WC gives K2Cu2SeTe (P-6m2) a formation energy of -0.58 eV per atom.
HSE06 hybrid DFT gives trigonal Mn5Ge (P-3m1) a bulk elastic modulus of 59 GPa.
MACE-MPA-0 (machine-learned potential) predicts that rhombohedral Na2SrPbI6 (R3) has a bulk elastic modulus of 15 GPa.
DFT (PBEsol) gives monoclinic Cs2PbBr4 (C2/m) (-1% (010) biaxial strain) a calculated lowest direct band-gap energy E_dir of 2.869 eV.
r2SCAN meta-GGA gives tetragonal Ti2PtRhCu2Al2 (P-4m2) a resistivity ρ at 300 K of 68.8 μΩ cm.
PBEsol0 predicts that CsZnCdBO3Cl2 (R3) (remark: doubtful: it includes the strain energy of another functional's geometry) has a ΔH_mix relative to CsZn2BO3Cl2 (R32) and CsCd2BO3Cl2 (R32) of -1.149 meV per atom.
PBEsol+DMFT gives hexagonal Ti3Ir2Si3 (P-62m) a largest local d moment surviving at long times in the paramagnet of 0.153 μB, a largest unscreened (instantaneous) d-shell local moment of 1.597 μB and an effective mass enhancement of 1.149.
M06-2X predicts that wurtzite InSb (P63mc) has a calculated E_gap of 2.81 eV. In the lab, InSb (zincblende, F-43m) shows a band gap of 0.17 eV (300 K).
r2SCAN meta-GGA predicts that monoclinic ordered PbS0.25Te0.75 (C2/m) has a minimum distance from Pb to its nearest neighbors of 3.053 Å and a d_max from Pb to its first coordination shell of 3.268 Å.
BEEF-vdW gives β-MoSi2 (remark: doubtful: the gap is so narrow that the bands may be crossed or inverted) a calculated lowest direct band-gap energy E_dir of 0.537 eV.
GAM gives tetragonal CuHg2GaSe4 (I-4) (shear strain of +0.75% between the [110] and [001] directions) a total energy per atom referenced to zero strain of 0.120 meV per atom and a shear stress τ of 0.185 GPa.
PET-MAD-S 1.6 (machine-learned potential) predicts that orthorhombic HfPd (Cmcm) has a mean atomic volume of 18.5 Å³ per atom.